DFT results

When YCu2Sb2 in Cmcm is calculated with DFT (r2SCAN), the volume-normalised absorption cross-section of a small spherical particle in water over 400–700 nm is 14 μm²/μm³ and the volume-normalised absorption cross-section of a small spherical particle in water over 700–1350 nm is 6.4 μm²/μm³.